DFT results

[RPBE ΔSCF on r2SCAN+rVV10 geometries] clean NiSi(010) (Pnma setting, b the shortest axis), surface Ni atom (bonded to H and 5 Si, and to Si of the adsorbate; 0.1 Å above the adsorbate-free surface's top heavy atom) beside intact adsorbed SiH2(NHtBu)2, adsorbed at a surface density of 0.44 × 10¹⁴ per cm² (remark: its lab check passed, but had no case like this; the thin slab distorts; the surface is metastable, as it has a lower form): Ni 2p3/2 chemical shift referenced to the substrate's own Ni 2p3/2 line = -0.25 eV